First-principles data

When an O atom (bonded to C and Ti; accepting an H bond from N; one of 4 alike) of intact adsorbed Ti(OMe)4 on β-Si3N4 (0001) facet functionalized with NH2 at 6.0/nm² and NH at 6.0/nm² (at a coverage of 0.67/nm²) is calculated with HSE06 ΔSCF on r2SCAN+rVV10 geometries (remark: not checked against measurements), the core-level O 1s binding-energy shift (relative to O bonded to C and Ti in gaseous Ti(OMe)4) is -1.68 eV.
When the Ga–vacancy complex (GaAl–VAl) in α-alumina (R-3c) (charge -1, spin 1, about C1 symmetry, nucleus: Al with 6 O at 1.83 to 1.96 Å, 1.87 Å from the atom with the most spin) is calculated with r2SCAN on HSE06 geometries, the ²⁷Al quadrupolar coupling constant is -1.77 MHz and the net spin within the atom's Voronoi cell is -0.007 electrons.
When one impact of a neutral 75 eV Ar atom on Si(100)-(2×1), with one Cl on each dimer atom (incident along the normal, aimed at a point 0.1 Å from the highest atom, which is Cl, on a line that passes 0.10 Å from Cl 1.9 Å above the top and 0.67 Å from Si at the top, slab at 0 K) is calculated with RPBE on r2SCAN geometries (remark: not checked against measurements; the slab is thin for this impact; not converged with the k-mesh; a longer run might end differently; one trajectory, not a mean), the post-impact energy of the relaxed slab and all species leaving it, kinetic energy excluded, with respect to the original slab and the isolated projectile is 16.06 eV.
We ran ωB97M-V/SMD//B3LYP-D4 on aqueous OH⁻ attack on the Si-H bond of SiH2(SiH3)-H, a cluster model of silicon, in the presence of N(CH3)4⁺ (with 3 extra water molecules treated explicitly, 1 mol L⁻¹ preassembled etchant, via an associative pathway) (remark: this method missed its lab check) and found that its ΔG(separated reactants → reactant complex) at 25 °C is 27.4 kJ/mol, its Gibbs free energy change at 25 °C from the separated reactants to transition state 1 (Si-O bond-forming step) is 45.6 kJ/mol, its G_rel of the intermediate (adduct, 25 °C, separated reactants as reference) is 29.7 kJ/mol, its G(TS2) − G(separated reactants) for the Si–H bond-breaking and H-transfer step at 25 °C is 64.0 kJ/mol and its relative Gibbs energy of the post-reaction complex (25 °C, separated reactants as zero) is -59.7 kJ/mol.
When the gas-phase protolysis Ti(CH3)2Cp2 + HCl → Ti(CH3)Cp2Cl + CH4 is calculated with ωB97M-V//ωB97X-D3(BJ) (remark: this method missed its lab check on transition metals' reaction enthalpies), the enthalpy change from reactants to products at 298 K is -183.2 kJ/mol, the ΔG_rxn (100 °C, 1 bar) is -182.1 kJ/mol, the ΔG_rxn (200 °C, 1 bar) is -181.4 kJ/mol, the ΔG_rxn (300 °C, 1 bar) is -180.4 kJ/mol and the ΔG_rxn (400 °C, 1 bar) is -179.2 kJ/mol.
We ran DD-PBE0 on HSE06 geometries on the Y–vacancy complex (YLa–VO) in hexagonal lanthanum oxide (charge -1, spin 1/2, on the O site with 6 La at a mean 2.73 Å, about C1 symmetry, nucleus: La with 7 O at 2.36 to 2.84 Å, with the most spin) (remark: this charge is never the stable one; the defect's images may have set the spin's place) and found that its net spin within the atom's Voronoi cell is 0.081 electrons.
We ran r2SCAN on Mn replacing Ti at the (131) twin boundary in C54-phase TiSi2 (most favourable site, one solute atom every 0.73 nm², a-shortest, c-longest axis setting) and found that its distance from the Mn solute to the nearest Si atom is 2.43 Å, its distance from the Mn solute to the nearest Ti atom is 3.04 Å, its atoms-in-molecules (AIM) charge of the Mn solute atom is 0.22 e, its Hirshfeld magnetic moment on the Mn solute atom is 2.13 μ_B and its site volume of the Mn solute from Voronoi tessellation is 13.0 Å^3.
We ran r2SCAN with semicore states on a Ga atom (bonded to 4 O at 1.80 to 1.88 Å) (the higher in coupling of 2 such) in amorphous oxide of In and Ga in the atomic ratio 1:5 (quenched structure 4, no defects) (remark: such values missed their lab check; a learned potential made the glass) and found that its NQCC C_Q for Ga-71 is 26.8 MHz.
When Ca on Ga's site next to Ge on Ga's site in wurtzite GaN (P63mc) (charge +1, spin 1/2, about C1 symmetry, nucleus: Ga with 4 N at 1.92 to 1.98 Å, 1.98 Å from the atom with the most spin) is calculated with PBEsol on HSE06 geometries, the nuclear quadrupole coupling constant (NQCC) of gallium-69 is 17.5 MHz and the net spin within the atom's Voronoi cell is 0.000 electrons.
We ran CCSD(T)//ωB97X-D3(BJ) on gaseous GeMe3(NMe2) (name: (dimethylamino)trimethylgermane) (remark: not checked against measurements) and found that its first vertical ionization energy is 7.93 eV and its adiabatic ionization energy (AIE) is 7.34 eV.
When an O atom (bonded to 2 In and 2 Zn; to 2 In and 1 Zn without the defect; 3.82 Å from the defect) at an O vacancy with one H 2.5 Å away (charge -1; as H on metal; the missing O was bonded to 2 In and 2 Zn; the metals nearest to the vacant site are In at 1.6 Å, In at 1.9 Å, In at 2.5 Å, Zn at 2.5 Å and Zn at 2.8 Å) in amorphous 5:1:6 indium-gallium-zinc oxide is calculated with HSE06 on r2SCAN geometries (remark: such values missed their lab check; a learned potential made the glass; it may ionize in a larger cell; metals trap two of the electrons, and in HSE06 such forms are almost never as stable as charge +1; includes a lasting rearrangement of the glass), the ¹⁷O C_Q is 2.29 MHz.
We ran RPBE ΔSCF on r2SCAN+rVV10 geometries on a surface W atom (bonded to 10 W, and to O of the adsorbate; 0.2 Å above the adsorbate-free surface's top heavy atom) beside intact adsorbed benzaldehyde on bare (110)-oriented tungsten surface (at a coverage of 0.88/nm²) (remark: its lab check passed, but had no case like this) and found that its W 4f7/2 core-level binding energy relative to EF (calibrated against one experimental peak) is 31.67 eV and its W 4f7/2 chemical shift referenced to the substrate's own W 4f7/2 line is 0.28 eV.
When the F–vacancy complex (FO–VO) in quartz (silica) (P3221) (spin-polarized, total moment 1 μB at charge state 0 and 0 μB at charge state -1, not the lowest-energy structure but a metastable one at charge state 0) is calculated with HISS (remark: it has rearranged away from the named sites), the mass-weighted atomic displacement between the relaxed 0 and -1 charge states is 7.69 amu^½ Å and the max. atomic displacement, 0/-1 is 0.77 Å.
We ran r2SCAN on HSE06 geometries on Cd substituting for Sn (CdSn) in rutile tin dioxide (charge 0, spin 1, about D2h symmetry, nucleus: O with 2 Sn at 2.04 Å and 1 Cd at 2.12 Å, 3.02 Å from the atom with the most spin, mean of 2 alike) (remark: in a test radical the isotropic part was over 25% off the all-electron value) and found that its ¹⁷O isotropic hyperfine coupling constant is -26.8 MHz and its anisotropic ¹⁷O hyperfine coupling constant b (A∥ = a + 2b) is -17.5 MHz.
We ran HSE06 on Sc on Si's site next to interstitial C in 4H-SiC (P63mc) (4H polytype, charge 0, spin 1/2, on the quasi-cubic site of Si, about Cs symmetry, nucleus: Si with 4 C at 1.83 to 1.95 Å, 4.6 Å from the atom with the most spin) (remark: the isotropic part lacks core polarization) and found that its ²⁹Si A-tensor principal component of least magnitude is -12.8 MHz, its ²⁹Si principal hyperfine coupling constant (intermediate in magnitude) is -13.1 MHz and its ²⁹Si A-tensor eigenvalue of greatest magnitude is -18.3 MHz.
When oxygen vacancy with incorporated sulfur near the interface between amorphous HfO2 and the amorphous In2O3 beneath it (2.4 Å from interface 1 on the amorphous In2O3 side) is calculated with r2SCAN (remark: one site in one model; a metastable level in HSE06; the glass itself may hold the carrier; the passivant doesn't stay bonded at the defect; includes a wider rearrangement of the stack; the same calculation in HSE06 missed its lab check), the defect level (+5/+4) above EV of a-In2O3 is 0.63 eV.
We ran HSE06 on the Cd–O complex (CdGa–OP) in gallium phosphide (charge -1, spin 1/2, about C3v symmetry, nucleus: Ga with 4 P at 2.36 to 2.37 Å, 7.9 Å from the atom with the most spin, mean of 6 alike) (remark: this charge is never the stable one; probably depends on the cell's size; rough, as it's sensitive to the k-mesh; the isotropic part lacks core polarization) and found that its ⁶⁹Ga principal hyperfine coupling constant (smallest in magnitude) is 39.1 MHz, its gallium-69 hyperfine parameter along the principal axis of second-strongest coupling is 39.6 MHz and its gallium-69 hyperfine parameter along the principal axis of strongest coupling is 41.9 MHz.
We ran ωB97M-V//ωB97X-D3(BJ) on the gas-phase dissociative electron attachment e⁻ + CrO2H(NMe2) → CrO2(NMe2)⁻ + H (remark: not checked against measurements; unsure, as CCSD(T) disagrees; the double hybrid and the other functionals disagree) and found that its thermochemical threshold Eth(0 K) is 0.07 eV.
We ran HSE06 on B substituting for Ce (BCe) in ceria (CeO2) (Fm-3m) (remark: r2SCAN misplaces the host's 4f levels; the host's gap may be too narrow; not checked against measurements) and found that its transition level (3+/1+) above Ev is 1.62 eV, its transition level (3+/1+) below Ec is 2.01 eV, its transition level (1+/1-) above Ev is 1.68 eV and its transition level (1+/1-) below Ec is 1.95 eV.
We ran PW6B95-D3(BJ)//ωB97X-D3(BJ) on the gas-phase ligand exchange between V(N(CH3)2)4 and SiH2Cl2 giving V(N(CH3)2)3Cl and SiH2ClN(CH3)2 (remark: not checked against measurements; part of the path wasn't followed, so the barrier may be higher) and found that its doublet TS enthalpy relative to isolated reactants (T = 298 K) is 12.4 kJ/mol.
We ran r2SCAN+rVV10 on the reaction Al(OH)* + 2 F* → Al vacancy + AlF2(OH)(g) at a top Al atom (originally bonded to 5 F) on α-AlF3(01-12) at its fivefold site (1.92 nm² cell) (remark: not checked against measurements) and found that its energy required for desorption of the etch product is 6.06 eV.
When the reaction La-O + NH3 → La-NH2 + H-O of one molecule with one La-O bond in La2Si2O7 with an amorphous structure (attack at the La of one LaO8 unit, on a typical 2.43 Å bond whose leaving O is linked to 1 Si and 2 La at 108° and 157° to it) is calculated with transition-state theory on r2SCAN+rVV10 (remark: not checked against measurements; a learned potential made the glass; other bonds change too; may be several orders of magnitude too high; the search is unsure in glasses with a metal; a higher saddle may lie on the way; no tunnelling or back reaction), the log₁₀ k (k in s⁻¹, from the reactant complex, 25 °C) is 7.8.
We ran LAK on r2SCAN geometries on an O atom (bonded to 1 In, 1 Ga and 1 Zn; 3.23 Å from the defect) at an O vacancy holding one H (charge -1; as H on metal; the missing O was bonded to 1 In, 2 Ga and 1 Zn; nearest metals Ga at 1.6 Å, Ga at 1.8 Å, Zn at 2.5 Å, In at 2.8 Å and Ga at 3.3 Å) in amorphous 2:3:1 indium-gallium-zinc oxide (remark: such values missed their lab check; a learned potential made the glass; metals trap two of the electrons, and in HSE06 such forms are almost never as stable as charge +1) and found that its ¹⁷O C_Q is 4.91 MHz.
When an extra Li atom in amorphous Ta50N32O18 (relaxed from the largest voids, mean over sites) is calculated with r2SCAN (remark: not checked against measurements; a learned potential made the glass; the glass settled further at some sites), the solution energy with bulk lithium as the reference state is -1.37 eV.